RPBE on rescaled r2SCAN geometries run on iridium (Ir) [#225], free-standing (110) nanofilm (thickness 0.41 nm), 3 ML thick (remark: not checked against measurements) finished: formation energy per atom relative to the parent bulk crystal at 0 K = 1.152 eV atom⁻¹, (E − E_bulk)/A at 0 K (A the nominal surface area) = 2.59 J/m²
PBEsol on rescaled r2SCAN geometries run on aluminum (Al) [#225], free-standing (111) nanofilm (thickness 1.84 nm), 8 ML thick (remark: not checked against measurements) finished: formation energy per atom relative to the parent bulk crystal at 0 K = 0.105 eV atom⁻¹, (E − E_bulk)/A at 0 K (A the nominal surface area) = 0.96 J/m²
PBEsol on rescaled r2SCAN geometries run on IrAl [Pm-3m], free-standing 0.81 nm diameter [111] nanowire, 20 atoms per repeat, as Al10Ir10 (remark: not checked against measurements) finished: formation energy per atom relative to the parent bulk crystal at 0 K = 1.121 eV atom⁻¹, (E − E_bulk)/A at 0 K (A the nominal surface area) = 2.72 J/m²
RPBE on rescaled r2SCAN geometries run on niobium phosphide (NbP) [#109], free-standing (112) nanofilm (thickness 1.09 nm), 10-atomic-layer slab, asymmetrically terminated, topmost layer Nb (remark: not checked against measurements) finished: formation energy per atom relative to the parent bulk crystal at 0 K = 0.347 eV atom⁻¹, (E − E_bulk)/A at 0 K (A the nominal surface area) = 1.87 J/m²
RPBE on rescaled r2SCAN geometries run on ruthenium aluminide (RuAl) [#221], free-standing (100) nanofilm (thickness 0.75 nm), 5 atomic planes thick, aluminum outermost on each side (remark: not checked against measurements) finished: E − E_bulk per atom (0 K, μ of excess atoms set to that of metallic Al) = 0.131 eV atom⁻¹, nominal-area surface energy γ (0 K, excess atoms at the chemical potential of bulk Al metal) = 0.58 J/m²
PBEsol on rescaled r2SCAN geometries run on rhodium aluminide (RhAl) [#221], suspended 0.8 nm diameter [110]-oriented nanowire, Al₈Rh₈ per period, 16 atoms in total (remark: not checked against measurements) finished: formation energy per atom relative to the parent bulk crystal at 0 K = 1.105 eV atom⁻¹, (E − E_bulk)/A at 0 K (A the nominal surface area) = 2.69 J/m²
r2SCAN run on scandium trialuminide (Al₃Sc) [#221], suspended 0.95 nm diameter [110]-oriented nanowire, Al₁₈Sc₆ per period, 24 atoms in total (remark: not checked against measurements) finished: formation energy per atom relative to the parent bulk crystal at 0 K = 0.702 eV atom⁻¹, (E − E_bulk)/A at 0 K (A the nominal surface area) = 1.57 J/m²
RPBE on rescaled r2SCAN geometries run on molybdenum (Mo) [#229], suspended 0.79 nm diameter [110]-oriented nanowire, periodic cell containing 14 atoms (remark: not checked against measurements) finished: formation energy per atom relative to the parent bulk crystal at 0 K = 1.445 eV atom⁻¹, (E − E_bulk)/A at 0 K (A the nominal surface area) = 2.89 J/m²
r2SCAN run on nickel monoaluminide (NiAl) [#221], suspended 0.61 nm diameter [110]-oriented nanowire, Al₅Ni₅ per period, 10 atoms in total (remark: not checked against measurements; magnetic here, unlike the bulk, perhaps spuriously) finished: formation energy per atom relative to the parent bulk crystal at 0 K = 1.205 eV atom⁻¹, (E − E_bulk)/A at 0 K (A the nominal surface area) = 2.50 J/m²
PBEsol on rescaled r2SCAN geometries run on Ta [Im-3m], free-standing 2.34 nm thick (110) film, 10 atomic layers (remark: not checked against measurements) finished: formation energy per atom relative to the parent bulk crystal at 0 K = 0.247 eV atom⁻¹, (E − E_bulk)/A at 0 K (A the nominal surface area) = 2.59 J/m²
PBEsol on rescaled r2SCAN geometries run on ruthenium (Ru) [#194], suspended 0.94 nm diameter [101̄0]-oriented nanowire, periodic cell containing 24 atoms (remark: not checked against measurements) finished: formation energy per atom relative to the parent bulk crystal at 0 K = 1.302 eV atom⁻¹, (E − E_bulk)/A at 0 K (A the nominal surface area) = 3.66 J/m²
PBEsol on rescaled r2SCAN geometries run on tantalum arsenide (TaAs) [#109], free-standing (112) nanofilm (thickness 0.45 nm), 4-atomic-layer slab, asymmetrically terminated, topmost layer Ta (remark: not checked against measurements) finished: formation energy per atom relative to the parent bulk crystal at 0 K = 0.775 eV atom⁻¹, (E − E_bulk)/A at 0 K (A the nominal surface area) = 1.63 J/m²
PBEsol run on Pt [Fm-3m], free-standing 0.44 nm diameter [111] nanowire, 7 atoms per repeat (remark: not checked against measurements) finished: formation energy per atom relative to the parent bulk crystal at 0 K = 2.239 eV atom⁻¹, (E − E_bulk)/A at 0 K (A the nominal surface area) = 2.65 J/m²
r2SCAN run on RuSi [Pm-3m], free-standing 0.93 nm diameter [100] nanowire, 16 atoms per repeat, as Ru8Si8 (remark: not checked against measurements; magnetic here, unlike the bulk, perhaps spuriously) finished: formation energy per atom relative to the parent bulk crystal at 0 K = 0.747 eV atom⁻¹, (E − E_bulk)/A at 0 K (A the nominal surface area) = 2.25 J/m²
RPBE on rescaled r2SCAN geometries run on WSi2 [I4/mmm], free-standing 0.44 nm diameter [001] nanowire, 9 atoms per repeat, as W3Si6 (remark: not checked against measurements; partly reconstructed from the ideal cut) finished: formation energy per atom relative to the parent bulk crystal at 0 K = 1.589 eV atom⁻¹, (E − E_bulk)/A at 0 K (A the nominal surface area) = 2.06 J/m²
RPBE on rescaled r2SCAN geometries run on tantalum nitride (TaN) [#187], suspended 1.14 nm diameter [21̄1̄0]-oriented nanowire, Ta₁₄N₁₄ per period, 28 atoms in total (remark: not checked against measurements) finished: formation energy per atom relative to the parent bulk crystal at 0 K = 0.681 eV atom⁻¹, (E − E_bulk)/A at 0 K (A the nominal surface area) = 2.84 J/m²
PBEsol on rescaled r2SCAN geometries run on nickel disilicide (NiSi₂) [#225], suspended 1.97 nm diameter [110]-oriented nanowire, Ni₃₀Si₅₉ per period, 89 atoms in total (remark: not checked against measurements) finished: E − E_bulk per atom (0 K, μ of excess atoms set to that of metallic Ni) = 0.251 eV atom⁻¹, nominal-area surface energy γ (0 K, excess atoms at the chemical potential of bulk Ni metal) = 1.52 J/m²
r2SCAN run on zirconium nitride (ZrN) [#225], free-standing (100) nanofilm (thickness 1.83 nm), 8 ML thick (remark: not checked against measurements) finished: formation energy per atom relative to the parent bulk crystal at 0 K = 0.126 eV atom⁻¹, (E − E_bulk)/A at 0 K (A the nominal surface area) = 1.54 J/m²
r2SCAN run on rhodium (Rh) [#225], free-standing (100) nanofilm (thickness 1.33 nm), 7 ML thick (remark: not checked against measurements) finished: formation energy per atom relative to the parent bulk crystal at 0 K = 0.336 eV atom⁻¹, (E − E_bulk)/A at 0 K (A the nominal surface area) = 2.60 J/m²
RPBE on rescaled r2SCAN geometries run on Ag [Fm-3m], free-standing 1.31 nm diameter [111] nanowire, 55 atoms per repeat (remark: not checked against measurements) finished: formation energy per atom relative to the parent bulk crystal at 0 K = 0.238 eV atom⁻¹, (E − E_bulk)/A at 0 K (A the nominal surface area) = 0.68 J/m²
r2SCAN run on titanium disilicide (TiSi₂) [#63], free-standing (110) nanofilm (thickness 0.46 nm), 8-layer slab, Si-terminated on both sides, outermost Si–Si interlayer spacing 0.40 Å before relaxation (remark: not checked against measurements) finished: formation energy per atom relative to the bulk compound at 0 K (chemical potential of excess atoms taken from silicon in the diamond structure) = 0.714 eV atom⁻¹, E_excess/A_nominal at 0 K (surplus atoms vs. diamond Si) = 1.84 J/m²
PBEsol on rescaled r2SCAN geometries run on copper dialuminide (CuAl₂) [#140], suspended 0.8 nm diameter [110]-oriented nanowire, Al₂₀Cu₁₀ per period, 30 atoms in total (remark: not checked against measurements) finished: formation energy per atom relative to the parent bulk crystal at 0 K = 0.674 eV atom⁻¹, (E − E_bulk)/A at 0 K (A the nominal surface area) = 1.51 J/m²
PBEsol on rescaled r2SCAN geometries run on titanium trialuminide (Al₃Ti) [#139], suspended 0.61 nm diameter [001]-oriented nanowire, D022 structure, 16 atoms per repeat, as Al12Ti4 (remark: not checked against measurements; partly reconstructed from the ideal cut) finished: formation energy per atom relative to the parent bulk crystal at 0 K = 1.274 eV atom⁻¹, (E − E_bulk)/A at 0 K (A the nominal surface area) = 2.00 J/m²
RPBE on rescaled r2SCAN geometries run on Nb [Im-3m], free-standing 2.99 nm thick (100) film, 18 atomic layers (remark: not checked against measurements) finished: formation energy per atom relative to the parent bulk crystal at 0 K = 0.164 eV atom⁻¹, (E − E_bulk)/A at 0 K (A the nominal surface area) = 2.12 J/m²
PBEsol on rescaled r2SCAN geometries run on Cu [Fm-3m], free-standing 0.48 nm diameter [111] nanowire, 10 atoms per repeat (remark: not checked against measurements; partly reconstructed from the ideal cut) finished: formation energy per atom relative to the parent bulk crystal at 0 K = 1.168 eV atom⁻¹, (E − E_bulk)/A at 0 K (A the nominal surface area) = 2.00 J/m²
PBEsol run on cobalt aluminide (CoAl) [#221], free-standing (100) nanofilm (thickness 0.71 nm), 5 atomic planes thick, aluminum outermost on each side (remark: not checked against measurements) finished: E − E_bulk per atom (0 K, μ of excess atoms set to that of metallic Al) = 0.294 eV atom⁻¹, nominal-area surface energy γ (0 K, excess atoms at the chemical potential of bulk Al metal) = 1.48 J/m²
PBEsol on rescaled r2SCAN geometries run on titanium monosilicide (TiSi) [#62], free-standing (010) nanofilm (thickness 0.91 nm), 5 ML thick (remark: not checked against measurements) finished: formation energy per atom relative to the parent bulk crystal at 0 K = 0.437 eV atom⁻¹, (E − E_bulk)/A at 0 K (A the nominal surface area) = 2.18 J/m²
RPBE on rescaled r2SCAN geometries run on osmium (Os) [#194], free-standing (0001) nanofilm (thickness 0.65 nm), 3 ML thick (remark: not checked against measurements) finished: formation energy per atom relative to the parent bulk crystal at 0 K = 0.725 eV atom⁻¹, (E − E_bulk)/A at 0 K (A the nominal surface area) = 2.63 J/m²
RPBE on rescaled r2SCAN geometries run on PtAl [P213], free-standing 0.95 nm diameter [100] nanowire, 24 atoms per repeat, as Al12Pt12 (remark: not checked against measurements) finished: formation energy per atom relative to the parent bulk crystal at 0 K = 0.602 eV atom⁻¹, (E − E_bulk)/A at 0 K (A the nominal surface area) = 1.54 J/m²
PBEsol on rescaled r2SCAN geometries run on iridium monosilicide (IrSi) [#62], free-standing (001) nanofilm (thickness 0.63 nm), atomic layers: 8, termination: Si on Ir (both surfaces), as-cut outer layer spacing: 0.89 Å (remark: not checked against measurements) finished: formation energy per atom relative to the parent bulk crystal at 0 K = 0.675 eV atom⁻¹, (E − E_bulk)/A at 0 K (A the nominal surface area) = 2.41 J/m²
RPBE on rescaled r2SCAN geometries run on nickel monosilicide (NiSi) [#62], suspended 0.77 nm diameter [100]-oriented nanowire, Ni₁₀Si₁₀ per period, 20 atoms in total (remark: not checked against measurements; partly reconstructed from the ideal cut) finished: formation energy per atom relative to the parent bulk crystal at 0 K = 0.630 eV atom⁻¹, (E − E_bulk)/A at 0 K (A the nominal surface area) = 1.58 J/m²
PBEsol on rescaled r2SCAN geometries run on CoSi [P213], free-standing 0.59 nm diameter [111] nanowire, 20 atoms per repeat, as Co10Si10 (remark: not checked against measurements) finished: formation energy per atom relative to the parent bulk crystal at 0 K = 1.315 eV atom⁻¹, (E − E_bulk)/A at 0 K (A the nominal surface area) = 2.97 J/m²